DFT results

r2SCAN+SOC gives the TaRuSi(010) surface in P2_1/m (slab thickness = 5.6 Å) a density of states within about 0.2 eV of the Fermi level of 0.734 states/eV per atom.